## Cu2In2Te3S (C2), +2.4% uniaxial strain along [001]
TASK results
calculated band gap: 0.8 eV